Computed values

tetragonal ScPt₅Ge [P4/mmm]; DFT-r2SCAN; states at the Fermi level per eV per atom of its element (Sc 3d): 0.12; states at the Fermi level per eV per atom of its element (Pt 5d): 0.29; states at the Fermi level per eV per atom of its element (Ge 4s): 0.027; states at the Fermi level per eV per atom of its element (Ge 4p): 0.13
tetragonal Sr₂AgZn₄Al₃ [P-4m2]; DFT-r2SCAN; states at the Fermi level per eV per atom of its element (Sr 4d): 0.69; states at the Fermi level per eV per atom of its element (Ag 4d): 0.059; states at the Fermi level per eV per atom of its element (Zn 3d): 0.012; states at the Fermi level per eV per atom of its element (Al 3p): 0.58
tetragonal Ba₂PdPt₄Sb₃ [P-4m2]; DFT-r2SCAN; states at the Fermi level per eV per atom of its element (Ba 5d): 0.38; states at the Fermi level per eV per atom of its element (Pd 4d): 0.66; states at the Fermi level per eV per atom of its element (Pt 5d): 0.40; states at the Fermi level per eV per atom of its element (Sb 5s): 0.046; states at the Fermi level per eV per atom of its element (Sb 5p): 0.48
cubic Sc₂RuAl [Fm-3m]; DFT-r2SCAN; states at the Fermi level per eV per atom of its element (Sc 3d): 0.48; states at the Fermi level per eV per atom of its element (Ru 4d): 0.52; states at the Fermi level per eV per atom of its element (Al 3p): 0.32
rhombohedral K₂NiRh₃F₁₂ [R-3m]; r2SCAN+U; states at the Fermi level per eV per atom of its element (Ni 3d): 0.011; states at the Fermi level per eV per atom of its element (Rh 4d): 1.10; states at the Fermi level per eV per atom of its element (F 2p): 0.080
rhombohedral Eu₃TcO₆ [R-3]; DFT-r2SCAN; states at the Fermi level per eV per atom of its element (Eu 5d): 0.038; states at the Fermi level per eV per atom of its element (Eu 4f): 3.23; states at the Fermi level per eV per atom of its element (Tc 4d): 0.28; states at the Fermi level per eV per atom of its element (O 2p): 0.12
CuTi8N4 [C2/m]; DFT-r2SCAN; states at the Fermi level per eV per atom of its element (Cu 3d): 0.21; states at the Fermi level per eV per atom of its element (Ti 3d): 0.77; states at the Fermi level per eV per atom of its element (N 2p): 0.050
cubic AgPu₂S₄ [Fd-3m]; r2SCAN+rVV10; states at the Fermi level per eV per atom of its element (Ag 4d): 0.007; states at the Fermi level per eV per atom of its element (Pu 6d): 0.13; states at the Fermi level per eV per atom of its element (Pu 5f): 4.22; states at the Fermi level per eV per atom of its element (S 3p): 0.062